Computed values

Formula & Space group & Case & Method & Result \\
\hline
ZrTiBa2O6 & P4/mmm, No. 123 & +1% strain applied along the [100] axis & PBEsol & V/N 13.6 Å3/atom \\
Pb2RuMnO6 & I4/m & - & PBE+U & lattice constant a 5.450 Å; c-axis length 8.588 Å \\
cubic indium phosphide & F-43m, No. 216 & shear strain of +3.6% between the [110] and [001] directions & Vashishta (force field) & E(ε) − E(0) 3.779 meV atom⁻¹; shearing stress (τ) 1.328 GPa \\
ZnMgGeSb2 & P-6m2, No. 187 & pressure: 1 GPa & r2SCAN & V/N 25.8 Å3/atom \\